| Formula | Symmetry | Functional | Remark | Result |
|---|---|---|---|---|
| trirutile magnesium antimonate | - | HSE06 hybrid DFT | - | HSE06 Fermi surface complexity factor for electrons 1; HSE06 electron effective mass along the lightest direction 0.29 m₀; effective mass m* of electrons along the axis of largest mass from the HSE06 hybrid functional 0.34 m₀; minimum vertical separation between the two lowest conduction bands near the CBM (HSE06) 2.1 eV; assured electron complexity factor (HSE06) 1; assured electron DOS mass mde calculated with the HSE06 hybrid functional 0.31 m₀ |
| gallium arsenate (GaAsO₄) | C222₁ | HSE06 hybrid DFT | - | HSE06 Fermi surface complexity factor for electrons 1; HSE06 electron effective mass along the lightest direction 0.48 m₀; effective mass m* of electrons along the axis of largest mass from the HSE06 hybrid functional 0.49 m₀; minimum vertical separation between the two lowest conduction bands near the CBM (HSE06) 2.7 eV; assured electron complexity factor (HSE06) 1; assured electron DOS mass mde calculated with the HSE06 hybrid functional 0.47 m₀ |
| orthorhombic SrSnO3 | Pnma | HSE06 hybrid DFT | - | HSE06 Fermi surface complexity factor for electrons 1; HSE06 electron effective mass along the lightest direction 0.31 m₀; effective mass m* of electrons along the axis of largest mass from the HSE06 hybrid functional 0.37 m₀; assured electron complexity factor (HSE06) 1; assured electron DOS mass mde calculated with the HSE06 hybrid functional 0.34 m₀; min[E_CB2(k) − E_CB1(k)] for k near the CBM (HSE06, up to 5 eV) 3.14 eV |
| PbZrO3 | Pbam | HSE06 hybrid DFT | - | HSE06 Fermi surface complexity factor for electrons 1.1; HSE06 electron effective mass along the lightest direction 0.29 m₀; effective mass m* of electrons along the axis of largest mass from the HSE06 hybrid functional 0.66 m₀; minimum vertical separation between the two lowest conduction bands near the CBM (HSE06) 0.00 eV; assured electron complexity factor (HSE06) 1; assured electron DOS mass mde calculated with the HSE06 hybrid functional 0.44 m₀ |
| magnesium cadmium oxide MgCd₂O₃ | Cmc2₁ | HSE06 hybrid DFT | - | HSE06 Fermi surface complexity factor for electrons 1; HSE06 electron effective mass along the lightest direction 0.28 m₀; effective mass m* of electrons along the axis of largest mass from the HSE06 hybrid functional 0.29 m₀; assured electron complexity factor (HSE06) 1; assured electron DOS mass mde calculated with the HSE06 hybrid functional 0.27 m₀; min[E_CB2(k) − E_CB1(k)] for k near the CBM (HSE06, up to 5 eV) 4.24 eV |
| La2SiO5 | P21/c | HSE06 hybrid DFT | - | HSE06 Fermi surface complexity factor for electrons 0.9; HSE06 electron effective mass along the lightest direction 0.70 m₀; effective mass m* of electrons along the axis of largest mass from the HSE06 hybrid functional 1.06 m₀; minimum vertical separation between the two lowest conduction bands near the CBM (HSE06) 0.32 eV; assured electron complexity factor (HSE06) 0.9; assured electron DOS mass mde calculated with the HSE06 hybrid functional 0.79 m₀ |
| brownmillerite Sr₂In₂O₅ | Ima2 | HSE06 hybrid DFT | - | HSE06 Fermi surface complexity factor for electrons 1; HSE06 electron effective mass along the lightest direction 0.33 m₀; effective mass m* of electrons along the axis of largest mass from the HSE06 hybrid functional 0.35 m₀; minimum vertical separation between the two lowest conduction bands near the CBM (HSE06) 2.85 eV; assured electron complexity factor (HSE06) 1; assured electron DOS mass mde calculated with the HSE06 hybrid functional 0.33 m₀ |
| platinum gallium oxide PtGaO₄ | I4₁md | HSE06 hybrid DFT | without spin-orbit coupling | HSE06 Fermi surface complexity factor for electrons 0.9; HSE06 electron effective mass along the lightest direction 0.91 m₀; effective mass m* of electrons along the axis of largest mass from the HSE06 hybrid functional 3.01 m₀; minimum vertical separation between the two lowest conduction bands near the CBM (HSE06) 0.69 eV; assured electron complexity factor (HSE06) 0.9; assured electron DOS mass mde calculated with the HSE06 hybrid functional 1.11 m₀ |
| orthorhombic lanthanum indate | - | HSE06 hybrid DFT | - | HSE06 Fermi surface complexity factor for electrons 1; HSE06 electron effective mass along the lightest direction 0.39 m₀; effective mass m* of electrons along the axis of largest mass from the HSE06 hybrid functional 0.47 m₀; minimum vertical separation between the two lowest conduction bands near the CBM (HSE06) 2.13 eV; assured electron complexity factor (HSE06) 1; assured electron DOS mass mde calculated with the HSE06 hybrid functional 0.44 m₀ |
| Bi2Ge2O7 | C2/m | HSE06 hybrid DFT | - | HSE06 Fermi surface complexity factor for electrons 1; HSE06 electron effective mass along the lightest direction 0.44 m₀; effective mass m* of electrons along the axis of largest mass from the HSE06 hybrid functional 0.93 m₀; minimum vertical separation between the two lowest conduction bands near the CBM (HSE06) 1.55 eV; assured electron complexity factor (HSE06) 1; assured electron DOS mass mde calculated with the HSE06 hybrid functional 0.58 m₀ |
| silver nitrate (AgNO₃) | R-3c | HSE06 hybrid DFT | - | HSE06 Fermi surface complexity factor for electrons 2; HSE06 electron effective mass along the lightest direction 1.29 m₀; effective mass m* of electrons along the axis of largest mass from the HSE06 hybrid functional 8.85 m₀; minimum vertical separation between the two lowest conduction bands near the CBM (HSE06) 0.00 eV; assured electron complexity factor (HSE06) 1.9; assured electron DOS mass mde calculated with the HSE06 hybrid functional 2.54 m₀ |
| SrYSi₄N₇ | P6₃mc | HSE06 hybrid DFT | - | HSE06 Fermi surface complexity factor for electrons 1; HSE06 electron effective mass along the lightest direction 0.45 m₀; effective mass m* of electrons along the axis of largest mass from the HSE06 hybrid functional 0.61 m₀; minimum vertical separation between the two lowest conduction bands near the CBM (HSE06) 0.10 eV; assured electron complexity factor (HSE06) 1; assured electron DOS mass mde calculated with the HSE06 hybrid functional 0.48 m₀ |
| barium tin oxide BaSn₂O₅ | Cmce | HSE06 hybrid DFT | - | HSE06 Fermi surface complexity factor for electrons 1; HSE06 electron effective mass along the lightest direction 0.28 m₀; effective mass m* of electrons along the axis of largest mass from the HSE06 hybrid functional 0.37 m₀; minimum vertical separation between the two lowest conduction bands near the CBM (HSE06) 0.75 eV; assured electron complexity factor (HSE06) 1; assured electron DOS mass mde calculated with the HSE06 hybrid functional 0.30 m₀ |
| Mg₂GaPN₄ | I-4 | HSE06 hybrid DFT | - | HSE06 Fermi surface complexity factor for electrons 1.5; HSE06 electron effective mass along the lightest direction 0.47 m₀; effective mass m* of electrons along the axis of largest mass from the HSE06 hybrid functional 0.64 m₀; minimum vertical separation between the two lowest conduction bands near the CBM (HSE06) 0.05 eV; assured electron complexity factor (HSE06) 1.5; assured electron DOS mass mde calculated with the HSE06 hybrid functional 0.68 m₀ |
| yttrium tungsten oxide Y₃WO₇ | C222₁ | HSE06 hybrid DFT | without spin-orbit coupling | HSE06 Fermi surface complexity factor for electrons 0.5; HSE06 electron effective mass along the lightest direction 0.65 m₀; effective mass m* of electrons along the axis of largest mass from the HSE06 hybrid functional 1.69 m₀; minimum vertical separation between the two lowest conduction bands near the CBM (HSE06) 0.54 eV; assured electron complexity factor (HSE06) 0.5; assured electron DOS mass mde calculated with the HSE06 hybrid functional 0.65 m₀ |
| zircon-type YAsO4 | I41/amd | HSE06 hybrid DFT | - | HSE06 Fermi surface complexity factor for electrons 1; HSE06 electron effective mass along the lightest direction 0.45 m₀; effective mass m* of electrons along the axis of largest mass from the HSE06 hybrid functional 0.50 m₀; minimum vertical separation between the two lowest conduction bands near the CBM (HSE06) 1.99 eV; assured electron complexity factor (HSE06) 1; assured electron DOS mass mde calculated with the HSE06 hybrid functional 0.47 m₀ |